Computed values

| crystal | symmetry | method | states at the Fermi level [per eV per atom] |
|---|---|---|---|
| Ca5Mg2Ni2 | Cmce | r2SCAN | 0.56 |
| tetragonal CaTaIr$_2$ | P4/mmm, No. 123 | r2SCAN | 0.51 |
| orthorhombic Mg$_5$Au$_2$Zn | Pbam, No. 55 | r2SCAN | 0.29 |
| ZrTiAl | Cmcm | r2SCAN | 0.61 |
| monoclinic Ag$_7$S$_5$ | C2/m, No. 12 | r2SCAN | 0.31 |
| BaPd2Ga5 | Immm | r2SCAN | 0.29 |
| monoclinic Pd$_2$Pt$_8$In | C2/m, No. 12 | r2SCAN | 1.22 |
| orthorhombic Sr$_3$Ag$_8$In$_3$ | Immm, No. 71 | r2SCAN | 0.48 |
| orthorhombic La$_4$NiAg$_3$ | Pmm2, No. 25 | r2SCAN | 0.89 |
| tetragonal ScZr$_4$TiSi$_4$ | P4/m, No. 83 | r2SCAN | 0.56 |
| Y2Ni5B4 | C2/m | r2SCAN | 0.45 |
| orthorhombic FeIr$_3$Zn$_2$ | Cmmm, No. 65 | r2SCAN | 0.30 |
| rhombohedral Sr$_2$CaAg$_2$Al$_7$ | R-3m, No. 166 | r2SCAN | 0.42 |
| cubic BaAu$_3$As$_3$ | Pm-3n, No. 223 | r2SCAN+rVV10 | 0.31 |
| tetragonal SrCu$_4$Au$_8$ | I4/mmm, No. 139 | r2SCAN | 0.25 |
| rhombohedral Mg$_2$Ag$_4$In$_3$ | R-3m, No. 166 | r2SCAN | 0.22 |